Calculations on oxygen vacancy near the a-HfO2/a-Al2O3 interface (1.9 Å into the amorphous HfO2 from interface 1, total charge 0, reaction: the O vacancy + H2 → 2 H on its cations) with r2SCAN + harmonic transition-state theory (remark: one path at one site in one model; only H's modes are counted; no tunnelling; not checked against measurements) yield a k_H/k_D for the reverse reaction at 125 °C of 1.0 and a k_H/k_D for the reverse reaction at 400 °C of 1.1.
Calculations on gaseous Sc(N(CH3)2)3 (10 Pa in 100 Pa of N2) with ωB97M-V//PBE0-D3(BJ) (remark: not checked against measurements) yield a base-10 logarithm of the equilibrium fraction of formula units that are monomeric at 100 °C of -11.0, a base-10 logarithm of the equilibrium fraction of formula units that are monomeric at 200 °C of -7.2, a base-10 logarithm of the equilibrium fraction of formula units that are monomeric at 300 °C of -4.8 and a base-10 logarithm of the equilibrium fraction of formula units that are monomeric at 400 °C of -3.1.
Calculations on atomic S adsorbed on bare anatase TiO2(101) (coverage 0.86 per nm²) with RPBE-D3//r2SCAN+rVV10 (remark: not checked against measurements) yield an adsorption energy, negative when adsorption is favourable of -1.67 eV.
With ωB97M(2)//PBE0-D3(BJ), we obtain for the gas-phase reaction LaCp2(iPr) → LaCp2 + iPr (remark: not checked against measurements) a bond dissociation enthalpy at 298 K of 240.6 kJ mol⁻¹.
Calculations on a Cl atom (bonded to Zn, and to Zn of the surface) of intact adsorbed ZnCl2 on non-crystalline InGaZnO4 carrying 6.9 OH per nm² of surface (coverage 0.86 per nm²) with PBEsol ΔSCF on r2SCAN+rVV10 geometries (remark: its lab check passed, but had no case like this; one small patch, and a learned potential made the glass; the surface is metastable, as it has a lower form; a bond of the surface opens) yield a Cl 2p3/2 core-level binding energy (CLBE, from the surface's pre-adsorption vacuum level, aligned to one measured peak) of 203.90 eV.
Calculations on gaseous TiCl3(OEt)⁻ (doublet, anion of: trichloro(ethoxo)titanium) with ωB97X-D3(BJ) yield a Hirshfeld charge of the titanium atom of 0.33 e, a minimum Hirshfeld atomic charge q(Cl) of -0.35 e, a highest q_Hirshfeld among the Cl atoms of -0.34 e, a Hirshfeld charge of the OEt ligand of -0.29 e, a Hirshfeld N_α − N_β for the Ti atom of 0.90 and a lowest Hirshfeld spin population on a single Cl atom of 0.02.
Calculations on carbon on the silicon site in vanadium disilicide (space group P6222, no. 180) with r²SCAN yield an Ω_rel (supercell size: 243 sites) of -7.3 Å3, a separation between the defect atom and its nearest Si neighbour of 2.33 Å, an off-centre displacement of the C defect atom from its site of 0.10 Å and a Q_Bader(C), defect atom of -1.31 e.
With HSE06-D3(BJ)//r2SCAN+rVV10, we obtain for a full inhibitor layer of 3-hexyne (bound by hexyne + H* → C6H11*) on hydroxylated monoclinic ZrO2(-111) facet bearing 4.5 bridging OH groups per square nanometer (1.33 nm² cell, 3.0 molecules per nm²) (remark: r2SCAN+rVV10 missed its lab check on layers' densities and losses; sensitive to the site; this layer may not form) a mean per-molecule reaction energy (ΔE) of -2.07 eV and a reaction energy for re-adsorption of the most weakly bound molecule of -2.08 eV.
Calculations on tetragonal P42/nmc Hf0.5Zr0.5O2 with Pb substituting 3.12% of the cation sites and charge-compensating vacancies on 1.56% of the O sites (stress-free, one quasi-random Zr16Hf15PbO63 cell) with r2SCAN+rVV10 (remark: not checked against measurements) yield a shortest pseudocubic lattice parameter of 5.079 Å, an intermediate-length cell edge in the pseudocubic setting of 5.080 Å and a largest pseudocubic lattice parameter of 5.202 Å.
Calculations on gaseous Te(iPr)F (name: fluoro(isopropyl)tellurium) with ωB97M-V//ωB97X-D3(BJ) yield a Te 5p contribution to the hole orbital after ionisation without geometry relaxation of 90 %, a F 2p contribution to the hole orbital after ionisation without geometry relaxation of 6 % and a r.m.s. radius of the orbital that loses an electron on vertical ionisation of 1.6 Å.
With optB88-vdW//rev-vdW-DF2, we obtain for the decomposition of chemisorbed or physisorbed SiClI to surface-bound SiCl and I on Co/Si-terminated CoSi(100) (remark: the same calculation in rev-vdW-DF2 missed its lab check) a transition-state energy relative to the adsorbed reactant of 0.18 eV.
With r2SCAN-D4/SMD//B3LYP-D4, we obtain for the aqueous cleavage of the Si-O bond of Si(OH)3-OAl(OH)3⁻ (a cluster model of a silicate of Al) by water (helped by H3PO4) (3 further explicit waters, etchant at 1 mol/L, associative path) (remark: this method missed its lab check; in ωB97M-V/SMD it lies below a neighboring minimum, so is no barrier from that side; includes the metal's uptake of water; the metal may hold too few waters; forms with a further bridge, which can be much lower, were left out) a Gibbs free energy of the second transition state (H transfer) relative to the separated reactants at 25 °C of 37.8 kJ mol⁻¹.
Calculations on an O atom (neighbours Zn at 1.91 Å (which has 4 O), Zn at 1.94 Å (4 O), Zn at 1.95 Å (3 O), Zn at 2.09 Å (4 O); 3.51 Å from the defect) at an O vacancy (charge +1; the missing O was bonded to 4 Zn; nearest metals Zn at 1.9 Å, Zn at 2.1 Å, Zn at 2.3 Å, Zn at 3.1 Å and In at 3.5 Å) in amorphous In-Ga-Zn oxide (In:Ga:Zn = 1:1:4) with LAK on r2SCAN geometries (remark: a learned potential made the glass; this form is never the stable one in HSE06) yield a local s spin magnetization inside the PAW sphere of 0.003 electrons and a n_p↑ − n_p↓ within the atomic PAW sphere of 0.040 electrons.
With PBE0-D3(BJ)//ωB97X-D3(BJ), we obtain for the gas-phase dissociation AsH2(iPr) → AsH(iPr) + H (remark: not checked against measurements) a bond dissociation energy at 0 K of 3.00 eV.
Calculations on the initial uptake of tris(dimethylamino)silane after the inhibitor aniline (100 Pa; a full layer wherever it stays) on Ru(0001) (clean) vs. a-SiO2 (4.1 OH nm⁻²) (precursor at 10 Pa) with transition-state theory on optB88-vdW//r2SCAN+rVV10 (no better than guessing on published processes) (remark: r2SCAN+rVV10 missed its lab check on sticking probabilities; first steps on ideal surfaces, not a film's selectivity; one patch of a glass that a learned potential made; the slab has a lower form; this approach missed its lab check on selectivity; uptake on Ru(0001) is rough) yield a log10 of the uptake selectivity for Ru(0001) over SiO2 (ratio of rates) at 150 °C of -1.8, a log10 of the uptake selectivity for Ru(0001) over SiO2 (ratio of rates) at 250 °C of -1.9 and a log10 of the uptake selectivity for Ru(0001) over SiO2 (ratio of rates) at 350 °C of -1.7.
Calculations on P at the coincidence-site interface formed by Ru(0001) and WC-structure TaN(0001) with Ta termination (one solute atom per 1.01 nm², matched at 16:13 surface cells, rotated by 13.9°, TaN strained by 2.2% and 2.2%) with GGA-PBEsol (remark: the same calculation in r2SCAN missed its lab check; an idealized interface, with no sites tried inside the TaN; the conductor would break within itself first) yield a Rice-Wang change in cleavage work per impurity atom (negative when embrittling), impurity left on the TaN side of the cleaved interface of -1.40 eV.